DFT results

LaCrSe3 (Pnma)
functional: r2SCAN
mean vibrational wavenumber of the La sublattice: 101 1/cm
mean vibrational wavenumber of the Cr sublattice: 214 1/cm
mean vibrational wavenumber of the Se sublattice: 144 1/cm

NASICON-type RbZr2(PO4)3
functional: r2SCAN
average on-site force constant of Rb: 36 N/m
average on-site force constant of Zr: 395 N/m
average on-site force constant of P: 1015 N/m
average on-site force constant of O: 347 N/m

ordered CuGa0.5Al0.5S2 (I-42m)
functional: r2SCAN
largest linear electro-optic coefficient: 0.64 pm/V
maximum electro-optic figure of merit n³r: 11.0 pm/V
maximum electro-optic figure of merit n³r/ε (ε along the field): 1.21 pm/V

VWSe2S2 (P-6m2)
functional: r2SCAN+rVV10
remark: may be too low, without LO-TO splitting
frequency of the highest phonon mode: 427 1/cm

BaSnSi2O6 (Cmcm), conduction-band electrons
functional: r2SCAN + SOC
thermopower at 900 K for a doping level of 1e+18 cm⁻³: -682 uV/K
thermopower at 900 K for a doping level of 1e+19 cm⁻³: -484 uV/K
thermopower at 900 K for a doping level of 1e+20 cm⁻³: -289 uV/K
thermopower at 900 K for a doping level of 1e+21 cm⁻³: -120 uV/K

CdSbP (C2), at 300 K
functional: r2SCAN+rVV10
ω at 50% κph accumulation (100 nm grains): 41 1/cm
ω at 90% κph accumulation (100 nm grains): 86 1/cm

Li3NbO4 (Pmn21)
functional: r2SCAN
remark: signs depend on the cell's orientation
linear electrooptic coefficient r33 (electronic only): -0.25 pm/V
linear electrooptic coefficient r13 (electronic only): 0.47 pm/V
linear electrooptic coefficient r51 (electronic only): 0.45 pm/V
linear electrooptic coefficient r42 (electronic only): 0.44 pm/V
linear electrooptic coefficient r23 (electronic only): 0.48 pm/V

AlTiN2 (P4/mmm)
functional: r2SCAN
S11 + S12 at 0 K: 1.87 1/TPa
0 K compliance matrix element S13: -0.73 1/TPa
0 K compliance matrix element S33: 2.91 1/TPa